manganese at a Σ5 coincidence-site-lattice symmetric tilt boundary in fcc Cu, (210) plane and [001] tilt axis, on Cu sites, solute coverage 7.0 atoms/nm² by LDA + Landauer transport (remark: the same calculation in r2SCAN missed its lab check on pure metals' clean boundaries; what a magnetic solute adds depends strongly on the functional; may not be converged) → specific resistance for spin-up electrons 0.435 fΩ m², RA of the spin-down channel alone 1.10 fΩ m²